Simulation summary

CrPt₅, (010) thin film, thickness ~12 Å, Au replacing the outermost Pt atoms | PBEsol+DMFT | largest long-lived d-shell local moment in the paramagnetic state 3.808 Bohr magnetons | largest instantaneous d-electron local moment 3.988 Bohr magnetons